Calculated properties

KBaSeCl (P4/mmm) was studied in rMS-RPBEl (remark: doubtful), where its reciprocal of the direction-averaged inverse hole effective mass equals 0.599 m_e. MnPtBr6 (R-3) was studied in LDA+U, where its reciprocal of the direction-averaged inverse hole effective mass equals 2.079 m_e and its highest spin moment of any atom equals 4.565 Bohr magnetons. Al4P3N (R3m) was studied in rev-vdW-DF2, where its reciprocal of the direction-averaged inverse hole effective mass equals 0.367 m_e. Mg3ZnSe4 (R-3m) was studied in mBEEF, where its reciprocal of the direction-averaged inverse hole effective mass equals 0.641 m_e. Within rMS-RPBEl, HgGaAlSe4 (I-4) is found to have a reciprocal of the direction-averaged inverse hole effective mass of 0.417 m_e. Within rVV10, RhScBr6 (C2) (remark: doubtful) is found to have a reciprocal of the direction-averaged inverse hole effective mass of 2.127 m_e. BiSbO4 (I41/a) was studied in vdW-DF2, where its reciprocal of the direction-averaged inverse hole effective mass equals 1.668 m_e. Ba2TlO3Br (P4/nmm) was studied in r²SCAN+D3(BJ), where its reciprocal of the direction-averaged inverse hole effective mass equals 0.759 m_e. Within vdW-DF2, Cu2TeI3Br3 (P1) (remark: doubtful) is found to have a reciprocal of the direction-averaged inverse hole effective mass of 0.795 m_e. Ca2Mg4SSe5 (P-1) was studied in DFT (r2SCAN), where its reciprocal of the direction-averaged inverse hole effective mass equals 0.460 m_e, its highest Γ-point phonon frequency of the simulation cell equals 310.4 cm⁻¹ and its mixing energy relative to Mg6SSe5 and Ca6SSe5 in the C2/m structure equals 29.38 meV/atom. Sr2SI2 (P-3m1) was studied in rVV10, where its reciprocal of the direction-averaged inverse hole effective mass equals 0.641 m_e, its VRH shear modulus G equals 11.28 GPa, its isotropic Young's modulus in the Voigt–Reuss–Hill (VRH) scheme equals 28.97 GPa, its elastic stiffness constant C11 equals 44.81 GPa and its elastic stiffness constant C12 equals 14.73 GPa. LiTaPtZn (F-43m) was studied in DFT (PBEsol), where its reciprocal of the direction-averaged inverse hole effective mass equals 0.306 m_e.